Simulation summary

formula; symmetry; system; functional; remark; result
chalcopyrite CuBS₂; -; P substituting for S, growth conditions giving the lowest defect formation energy; r2SCAN with HSE06 band edges; -; energy of defect formation with the Fermi level at the gap centre 0.80 eV
tetragonal CdMgSi₂P₄; I4̄; Si-on-Mg antisite; r2SCAN with HSE06 band edges; -; "N_unpaired (q = +2) 0.00; N_unpaired (q = +1) 1; N_unpaired (q = 0) 0.00"
orthorhombic MoWS₄; Amm2; self-trapped electron; r2SCAN+rVV10; no self-trapped carrier was found; energy gain upon self-trapping 0.00 eV
monoclinic Be₂ZnSe₃; Cc; H at an interstitial site; DD-RSH-CAM; -; "E(+/−) - E_VBM 1.92 eV; E_CBM - E(+/−) 2.06 eV"
orthorhombic GaMg₂PN₄; Pmn2₁; neutral Mg vacancy defect, magnesium-rich environment; DFT (r2SCAN); -; formation energy 6.34 eV
rhombohedral AlGaZn₃Se₆; R3; Al vacancy defect; r2SCAN with HSE06 band edges; -; "zero-phonon line (ZPL) for electron capture at q = -2 0.85 eV; reorganization energy for electron capture by the q = -2 defect 0.35 eV; mean phonon energy ħω for electron capture at q = -2 23 meV; lower-bound estimate of the Huang–Rhys parameter S for electron trapping in charge state -2 15.2; classical energy barrier to non-radiative electron capture by the defect in charge state -2 0.18 eV; PL band maximum ħω_max for radiative capture of a CBM electron in charge state -2 0.50 eV"
hexagonal Pd₂Mg₅; P6₃/mmc; dilute Cr solute; DFT (r2SCAN); "it replaces Pd; with a chemical potential of -1.46 eV for the replaced atom"; enthalpy of dissolution of the solute from its elemental form 0.87 eV
BaSnSi3O9; P-6c2; Tm on Ba's site, in the growth that favours it most; r2SCAN with HSE06 band edges; -; energy of defect formation with the Fermi level at the gap centre 1.75 eV